Computed values

According to r²SCAN+rVV10 with HSE06 band edges, the Se_Cl defect in Ta₃In₂Cl₉ [No. 12] (4g position, fractional coordinates 0, 0.27, 0, growth environment where the defect forms most readily) (remark: further charges may be stable) has a formation energy with Fermi level at valence band top (charge -1) of 0.70 eV.
At the r²SCAN with HSE06 band edges level, the Nᵢ defect in ordered Ga₀.₂₅Al₀.₇₅N [No. 8] (growth conditions giving the lowest defect formation energy) shows a formation energy with Fermi level at valence band top (charge +3) of 2.86 eV, a formation energy with Fermi level at valence band top (charge +2) of 3.06 eV, a formation energy with Fermi level at valence band top (charge +1) of 3.72 eV, a formation energy with Fermi level at valence band top (charge 0) of 5.80 eV, a formation energy with Fermi level at valence band top (charge -1) of 8.39 eV and a formation energy with Fermi level at valence band top (charge -3) of 18.58 eV.